[DFT-HSE06] LiTi2O4 (space group C2/m): max abs(m) in Ti atomic spheres = 0.50 μB
[DFT-r2SCAN] La8Ag2Al (space group No. 12): La 5d contribution to N(E_F) in states per eV per La atom = 0.83, La 4f contribution to N(E_F) in states per eV per La atom = 0.093, Ag 4d contribution to N(E_F) in states per eV per Ag atom = 0.048, Al 3p contribution to N(E_F) in states per eV per Al atom = 0.27
[r²SCAN+rVV10] C14H19NO3 (space group No. 4): cell volume per atom = 9 Å^3/atom
[r²SCAN+U] Na2HgNiF6 (space group No. 14): antiferromagnetic ordering temperature = 3.0 K, mean-field ordering temperature = 5.3 K, T_CW = -8.4 K, energy span of the magnon dispersion = 2.0 meV, max. magnon speed = 1.2 km/s
[DFT-r2SCAN] NASICON-type RbZr2(AsO4)3: average Bader volume per Rb atom = 28.1 Å^3, average Bader volume per Zr atom = 10.1 Å^3, average Bader volume per As atom = 7.8 Å^3, average Bader volume per O atom = 17.8 Å^3
[r²SCAN+rVV10] CmBr2F (space group No. 160): spin splitting between the valence band edges = 0.15 eV, opposite-spin conduction band edge above the CBM = 0.51 eV
[DFT-HSE06] double perovskite Ca2MnReO6 (space group P21/c): calculated smallest direct band-gap energy E_g,dir = 1.37 eV
[DFT-r2SCAN] BaMgSn6 (space group No. 123): intraband plasma frequency = 5.30 eV, root-mean-square Fermi velocity = 7.76 ×10⁵ m/s, product of electrical resistivity ρ and carrier mean free path λ = 15.2 ×10⁻¹⁶ Ω m², ω_p,min = 1.79 eV, plasma frequency along the direction where it is highest = 6.37 eV, product of resistivity and electron mean free path along the most favourable axis = 10.8 ×10⁻¹⁶ Ω m²